[r²SCAN with HSE06 band edges] wolframite-type TaGaO4, Vac_O, 4g (0.23, 0.11, 0.92): emission width at 300 K (hole capture at charge 0) = 0.76 eV